Computed values

interstitial O near the SiO2/Si0.5Ge0.5(001) interface, with Si0.5Ge0.5 strained to match Si, Si0.5Ge0.5, 0.8 Å from interface 2, bonding to Si: 2 at charge 0, 2 at charge -2 by r2SCAN (remark: one site in one model; one charge is only metastable; its rebonding leaves an atom further out short of a bond; not converged with the cell's size; its depth differs with its charge; the same calculation in HSE06 missed its lab check) -> ε(0/-1) − E_VBM, Si0.5Ge0.5 2.17 eV, ε(0/-2) − E_VBM, Si0.5Ge0.5 1.40 eV
GaAs (gallium arsenide), complex formed by the Ga vacancy and an As antisite on the Ga site, total magnetization (μB): 2 for q = +1, 1 for q = 0 by DD-r2SCAN (remark: the same atoms are lower as another defect; the spin is unsure) -> ΔQ (+1/0) 2.86 amu^½ Å, maximum displacement of any atom between the q = +1 and q = 0 geometries 0.13 angstrom
WC (tungsten carbide) (No. 187), substitutional Pd on the W site by RPBE on r2SCAN geometries (remark: not checked against measurements) -> dissolution energy of Pd with elemental bulk Pd and W as reference states 3.56 eV
RhH(CO)4(a) → RhH(CO)3(a) + CO(a) on hydrogen-precovered rhodium (111) at 9.9 H nm⁻², periodic surface cell of 1.01 square nanometres by harmonic transition-state theory on RPBE//rev-vdW-DF2 (remark: an adsorbed state may be short-lived; it may split as it lands; may be too fast, as any rise to the separated fragments isn't counted) -> log10 of the forward rate constant in s⁻¹ at 200 °C 12.5, log10 of the forward rate constant in s⁻¹ at 300 °C 12.5, log10 of the forward rate constant in s⁻¹ at 400 °C 12.5
bare GaN(10-10), surface N atom (bonded to 3 Ga, and to N of the adsorbate; 0.1 Å below the adsorbate-free surface's top heavy atom) beside intact adsorbed N2O, coverage 1.01 per nm² by r2SCAN+rVV10 -> N–Ga bond length 1.94 angstrom, bond length from surface N to adsorbate N 1.45 angstrom
a-GaZnO (Ga:Zn = 5:1), O atom (bonded to 2 Ga and 1 Zn; 3.79 Å from the defect) at an O vacancy with one H 4.0 Å away (charge +1; as H on metal; the missing O was bonded to 3 Ga; the metals nearest to the vacant site are Ga at 1.7 Å, Ga at 2.1 Å, Ga at 2.4 Å, Ga at 3.0 Å and Ga at 3.4 Å) by LAK on r2SCAN geometries (remark: such values missed their lab check; a learned potential made the glass; includes a lasting rearrangement of the glass) -> electric quadrupole coupling constant C_Q of the O-17 nucleus 4.87 MHz
boundary diffusion of C in fcc Ir along the Σ11 (113)[1-10] symmetric tilt boundary by RPBE (remark: the same calculation in r2SCAN missed its lab check) -> activation enthalpy of diffusion in the [1-10] direction, including any defect formation enthalpy 0.95 eV, activation enthalpy of diffusion in the [33-2] direction, including any defect formation enthalpy 1.07 eV, activation energy difference relative to bulk diffusion, along the easiest direction -0.54 eV, Q_gb,min − Q_bulk + E_seg -1.04 eV
Pd2Si (P-62m), Ge on Pd's site, the lowest of the inequivalent sites, rich limits set by the pure elements or spontaneous vacancies, ignoring other compounds by PBEsol on r2SCAN geometries (remark: not checked against measurements) -> Ge impurity formation energy in the Pd-rich limit, referenced to bulk Ge 1.71 eV, Ge impurity formation energy in the Si-rich limit, referenced to bulk Ge 0.57 eV